Simulation summary

transition state 2 for aqueous-phase rupture of the In–N bond by F⁻ in an InF2(H2O)-NHIn(OH)2(H2O) cluster representing InN, 3 further explicit waters, etchant at 1 mol/L, a path on which the metal first binds the new group; at this point: In-N breaks; ωB97M-V/SMD//B3LYP-D4; WBI of the In–N bond to the leaving group: 0.10; q_IAO(central In): 1.62 e; IAO charge on the leaving N: -1.03 e